Compound	Space group	Theory	Result
C6H8N4S	#15	r2SCAN+rVV10	hole eff. mass (11° from ab-plane normal) 6.2 m₀; hole mass 11° off the a-axis 10 m₀; hole effective mass along [010] 18 m₀
GaRh4Ti5	#123	DFT (r2SCAN)	theoretical band gap 0.00 eV